Calculated properties

Compound & Space group & Case & Method & Remark & Result \\
\hline
Al(CH3CH(CH2)CH3)2(CH2CHCH2) adsorbed on Al-terminated Ni2Al3(10-11) & - & - & rev-vdW-DF2 & some starts fell apart, so it may be short-lived & adsorption-induced change in zero-point energy -0.06 eV; net Bader charge of the adsorbate -1.88 e; work function change upon adsorption at one adsorbate per 1.93 nm² -0.05 eV; ω_max of the adsorbate (harmonic) 3000 cm-1 \\
the reaction Ru(C2H5)Cp(CO)2* → RuCp(CO)2* + C2H5* on Ru(0001) precovered with 7.5 NH per nm² & - & 1.59 nm² cell & harmonic transition-state theory on rev-vdW-DF2 & this method missed its lab check on clean surfaces' barriers; the layer has a lower arrangement that the search missed; may be too fast, as any rise to the separated fragments isn't counted & log10 of the forward rate constant in s⁻¹ at 200 °C 2.0; log10 of the forward rate constant in s⁻¹ at 300 °C 3.9; log10 of the forward rate constant in s⁻¹ at 400 °C 5.3 \\
TiSi2 & Cmcm & C49 structure, axes a < c < b, in shear on (010) along [001], other stresses relaxed & r2SCAN & - & true shear stress τ at γ = 1.4% 1.81 GPa; true shear stress τ at γ = 3.5% 4.49 GPa; true shear stress τ at γ = 7% 8.76 GPa; true shear stress τ at γ = 10.5% 12.5 GPa; true shear stress τ at γ = 14% 15.3 GPa; true shear stress τ at γ = 17.5% 16.4 GPa \\
an O vacancy near the interface of orthorhombic HfO2(100) on amorphous SiO2 & - & 1.8 Å into the orthorhombic HfO2 from interface 1, at a site bonded to 3 Hf, Fermi level at the VBM of orthorhombic HfO2, against O2 molecules & r2SCAN & one site in one model; not checked against measurements & formation energy of the defect with charge q = +1 3.57 eV; formation energy of the defect with charge q = 0 6.80 eV; formation energy of the defect with charge q = -1 11.07 eV; formation energy of the defect with charge q = -2 15.07 eV \\
orthorhombic Si2CN4 & Aea2, No. 41 & P interstitial (P(i)) & G0W0 from r2SCAN + r2SCAN relaxation energies & a lower state may be missing; the host's gap may be too narrow; not converged with the cell's size; not checked against measurements & (1+/0) defect level above the top of the valence band 2.89 eV; (0/1-) defect level above the top of the valence band 3.34 eV \\
bixbyite Y2O3 & - & Zr at the Y position next to an O vacancy defect (Zr(Y)–Vac(O)), charge 0, spin 1/2, on the Y site with 6 O at a mean 2.28 Å, about C1 symmetry, nucleus: Y with 5 O at 2.23 to 2.32 Å, 4.3 Å from the atom with the most spin & DD-PBE0 on HSE06 geometries & the isotropic part lacks core polarization & isotropic part of the ⁸⁹Y hyperfine tensor -35.2 MHz; anisotropic ⁸⁹Y hyperfine parameter b (A∥ = a + 2b) -3.82 MHz \\
gaseous HNCO & - & name: isocyanic acid & binary-encounter-Bethe (BEB) theory on G0W0 levels//ωB97X-D3(BJ) & not checked against measurements & total electron impact ionisation cross-section at 100 eV 5.01 Å²; total electron impact ionisation cross-section at 200 eV 4.27 Å²; total electron impact ionisation cross-section at 500 eV 2.64 Å²; total electron impact ionisation cross-section at 1000 eV 1.64 Å² \\
Ni36Al54C10 in the amorphous state & - & melt-quench model, fixed atomic positions & r2SCAN + Kubo-Greenwood on PBEsol geometries & this method missed its lab check on glasses; some light atoms bonded to each other; not fully relaxed; a learned potential made the glass & ρ0 156 uOhm cm \\
non-crystalline In–Ga–Zn oxide with [In]:[Ga]:[Zn] = 3:2:1 & - & In atom (bonded to 6 O at 2.08 to 2.40 Å), pristine, quenched model 7 & r2SCAN with semicore states & such values missed their lab check, which had only other elements; a learned potential made the glass & C_Q (e²qQ/h) of ¹¹⁵In -250 MHz \\
cubic Ir & Fm-3m, No. 225 & unsupported 5.01-nm-thick nanosheet with (100) faces, made, 26-atomic-layer film with current flowing along [001] at 300 K & PBEsol + non-self-consistent spin-orbit coupling on rescaled r2SCAN geometries & not checked against measurements & conductance per unit width in the ballistic limit (Fermi energy shifted by -0.2 eV) 101 G₀/nm; conductance per unit width in the ballistic limit (Fermi energy shifted by -0.1 eV) 102 G₀/nm; conductance per unit width in the ballistic limit (Fermi energy shifted by +0.1 eV) 104 G₀/nm; conductance per unit width in the ballistic limit (Fermi energy shifted by +0.2 eV) 105 G₀/nm \\
cubic HfN & Fm-3m, No. 225 & Os at the N position (Os(N)) & optB86b-vdW on r2SCAN geometries & not checked against measurements & heat of solution of osmium (references: bulk Os, N2) 8.46 eV \\
amorphous Ga-Zn oxide (Ga:Zn = 5:1) & - & O atom (of a hydroxyl; neighbours Ga at 1.90 Å (which has 4 O), Ga at 2.04 Å (5 O); H at 0.982 Å; 0.98 Å from the defect) at interstitial H (charge +1; as a hydroxyl; nearest metals Ga at 2.3 Å, Ga at 2.4 Å, Ga at 2.6 Å, Zn at 2.6 Å and Ga at 3.1 Å) & LAK ΔSCF on r2SCAN geometries & a learned potential made the glass; without the cell's charged background, about 0.2 eV higher per unit of positive charge & ΔBE(O 1s) relative to the O mean in the defect-free film 1.72 eV \\
an extra La atom in amorphous SiO2 of low density & - & charge +2, mean over cells' lowest sites & r2SCAN & this method missed its lab check; the glass is a bond-switching model & dNN of La 2.37 Å \\
the aqueous cleavage of the Hf-O bond of Hf(OH)3-OZr(OH)3 (a cluster model of doped or mixed HfO2) by HF with H3O⁺ & - & 3 further explicit waters, etchant at 1 mol/L, its parts already together, a path on which the metal first binds the new group & LC-ωPBE-D3(BJ)/SMD//B3LYP-D4 & this method missed its lab check; the change with temperature is unreliable; the metal has fewer neighbors than in many solids, so may react far more easily than its film; the metal may hold too few waters; ωB97M-V's barriers on metals are below measured ones; forms with a further bridge, which can be much lower, were left out & base-10 logarithm of the per-bond Eyring rate in s⁻¹ at 80 °C and a pre-associated etchant concentration of 1 mol L⁻¹ 4.1 \\
monoclinic ZrO2 & P21/c & Nb on Zr's site next to Sc on Zr's site, in its lowest form at each charge & DD-r2SCAN & the pair may not be bound; its two charges lie on unlike sites or axes; not checked against measurements & (1-/2-) defect level above the top of the valence band 5.02 eV; d(ET − EV)/dp, -1/-2 level 29 meV/GPa; pressure coefficient of EC − ε(-1/-2) -27 meV/GPa \\
non-crystalline In–Ga–Zn oxide with [In]:[Ga]:[Zn] = 2:1:2 & - & H atom (of a hydroxyl; nearest O at 0.981 and 1.97 Å; its O has Zn at 1.96 Å (which has 4 O), Zn at 2.01 Å (4 O), In at 2.28 Å (6 O)) at interstitial H (charge +1; as a hydroxyl; nearest metals Zn at 2.5 Å, Zn at 2.5 Å, Ga at 2.5 Å, In at 2.7 Å and In at 3.2 Å) & r2SCAN & such values missed their lab check, which had only other elements; a learned potential made the glass & electric quadrupole coupling constant C_Q of the ²H nucleus 0.245 MHz; asymmetry parameter η of the electric field gradient tensor 0.02 \\